transition-state theory on r²SCAN+rVV10 predicts that the reaction [C12H28NSi]* + MoCl5 → Cl* + [C12H28NSi]MoCl4* at a full inhibitor layer of (dimethylamino)dimethyl(octyl)silane (bound by SiMe2(nOct)(NMe2) → SiC12H28N* + ½ H2; 2.6 per nm²) on bare Mo(110) (1.54 nm² cell, gas at 10 Pa) (remark: not checked against measurements; each molecule is taken to wait as the bound ion; from a constrained structure, not a true saddle; the adsorbed precursor is ionized, so this holds only at about one per cell; the product can fall back, so it assumes a further step that takes 1 s; the top may be a constrained point on the way into the layer; with estimated vibrations) has a lg(r_net / s⁻¹) per site, competing pathways excluded, T = 250 °C of -4.6, a lg(r_net / s⁻¹) per site, competing pathways excluded, T = 400 °C of -3.8 and a lg(r_net / s⁻¹) per site, competing pathways excluded, T = 550 °C of -3.4. transition-state theory on ωB97M-V//r²SCAN+rVV10 predicts that the reaction O-H* + RuCpEt(CO)2 → O-RuEt(CO)2* + CpH (RuCpEt(CO)2 = dicarbonyl(cyclopentadienyl)(ethyl)ruthenium) at a full inhibitor layer of acetic acid (bound by AcOH + OH* → C2H3O2* + H2O; 3.4 per nm²) on amorphous SiO₂ film surface with an areal OH density of 4.1/nm² (10 Pa gas pressure, 1.45 nm² cell) (remark: not checked against measurements; one patch of a glass that a learned potential made; the slab has a lower form; with estimated vibrations) has an Arrhenius activation energy for reaction from the adsorbed state (250 °C) of 2.57 eV, a log10 of the rate constant from the adsorbed state in s⁻¹ at 250 °C of -12.8, a common logarithm of the rate coefficient for the reverse process (per second) at 250 °C of 1.0, a log10 k in s⁻¹ for the product desorption step at 250 °C of 12.9 and a log10 of the reaction probability per surface collision at 250 °C of -24.2. transition-state theory on r²SCAN+rVV10 predicts that the reaction Ru(PhEt)(Et-chd) → Ru(PhEt)* + Et-chd* (Ru(PhEt)(Et-chd) = (1-ethyl-1,4-cyclohexadiene)(ethylbenzene)ruthenium) at a full inhibitor layer of acetic acid (bound by AcOH → C2H3O2* + ½ H2; 6.7 per nm²) on Cu(111) (clean surface) (10 Pa gas pressure, 1.48 nm² cell) (remark: not checked against measurements; a surface atom is drawn up, over an unknown barrier; from a constrained structure, not a true saddle; with estimated vibrations) has a log10 of the frequency factor for reaction of the adsorbed molecule in s⁻¹ at 250 °C of 15.9 and a log10 of the rate constant from the adsorbed state in s⁻¹ at 250 °C of -13.5. transition-state theory on rev-vdW-DF2//r²SCAN+rVV10 predicts that the reaction [C6H6N]* + HfI4 → I* + [C6H6N]HfI3* at a full inhibitor layer of aniline (bound by aniline → C6H6N* + ½ H2; 2.7 per nm²) on W(110) (clean surface) (10 Pa gas pressure, 1.48 nm² cell) (remark: not checked against measurements; from a constrained structure, not a true saddle; the top may be a constrained point on the way into the layer; with estimated vibrations) has an Arrhenius activation energy for reaction from the adsorbed state (250 °C) of 0.17 eV, a log10 of the rate constant from the adsorbed state in s⁻¹ at 250 °C of 11.5, a common logarithm of the rate coefficient for the reverse process (per second) at 250 °C of 5.7 and a log10 of the one-way (forward) rate per site in s⁻¹ at 250 °C, with no reverse reaction of 3.2.